[HSE06@PBE] GeSi₂N₄ (No. 11), Nᵢ⁰ defect, 28-atom cell: computed gap between the highest occupied and lowest unoccupied levels = 2.817 eV, cell spin magnetic moment = 1 μ_B, maximum site-projected spin moment = 0.293 μ_B
[PBE+D3(BJ)] 1T-platinum(IV) selenide, 2D form, 3 layers: cleaving energy = 0.7 J m-2
[GGA-PBEsol] HfNbCN (No. 187), B_C defect, 1 in 8: density of states within about 0.4 eV of the Fermi energy = 0.170 states/eV per atom
[GGA-PBEsol] BPS4 (I-4): ρ = 2.543 g/cm^3, avg. NN distance r_NN = 1.946 angstrom, length of lattice vector a = 5.283 angstrom, c-axis length = 7.956 angstrom, average distance between S and its 2 nearest neighbours = 1.996 angstrom; vs observed: BPS4 (α, orthorhombic, I222): density = 2.12 g/cm³ (calculated from measured lattice parameters, X-ray)